Compound  Symmetry  Case  measured  Theory  Remark  Result
rhombohedral potassium rubidium tin oxide KRbSn2O3  #166  neutral missing K atom, calculated in a cell of 28 atoms  -  PBEsol+D3  -  computed largest gap near E_F 1.127 eV; computed HOMO-LUMO gap 0.000 eV
AlBN2  -  Ge atom occupying a B lattice site in a sheet, 1/8 substitution  -  HSE06  -  computed largest gap near E_F 2.260 eV; computed HOMO-LUMO gap 1.764 eV; total magnetic moment per cell 1 μ_B; maximum local spin moment 0.177 μ_B
CdZn2O3  P3m1  -  -  B3LYP  -  computed largest gap near E_F 1.938 eV; computed HOMO-LUMO gap 1.938 eV
monoclinic scandium indium nitride Sc2InN3  #12  neutral missing N atom (next to 2 In and 4 Sc), calculated in a cell of 36 atoms  -  GGA-PBE  -  computed largest gap near E_F 0.618 eV; computed HOMO-LUMO gap 0.000 eV
monoclinic Al2PAs  #6  -  -  LDA  -  computed largest gap near E_F 1.268 eV; computed HOMO-LUMO gap 1.268 eV
GaSe  -  sheet  -  GGA-PBE  -  computed largest gap near E_F 1.818 eV; computed HOMO-LUMO gap 1.818 eV
cubic zirconium pyrophosphate  #205  Cl atom occupying an O lattice site (next to 2 P), 1/28 substitution  -  HSE06@PBE  -  computed largest gap near E_F 3.651 eV; computed HOMO-LUMO gap 1.688 eV; total magnetic moment per cell 1 μ_B; maximum local spin moment 0.226 μ_B
rhombohedral scandium indium nitride Sc3InN4  #166  neutral missing N atom (next to 6 Sc), calculated in a cell of 32 atoms  -  RPBE  -  computed largest gap near E_F 0.288 eV; computed HOMO-LUMO gap 0.000 eV
monoclinic magnesium zinc oxide MgZnO2  #8  -  Mg0.5Zn0.5O (alloy): band gap = 4.5 eV (film, metastable solid solution)  PBE0+D4  -  computed largest gap near E_F 4.177 eV; computed HOMO-LUMO gap 4.177 eV
monoclinic SiGe5N8  #6  -  -  r²SCAN  -  computed largest gap near E_F 2.983 eV; computed HOMO-LUMO gap 2.983 eV
KAuF4  I4/mcm  Se substituting for F, 1 in 16  -  HSE06@PBE  doubtful  computed largest gap near E_F 1.551 eV
orthorhombic Cd2ZnS2Se  #44  -  -  GGA-PBEsol  -  computed largest gap near E_F 1.032 eV; computed HOMO-LUMO gap 1.032 eV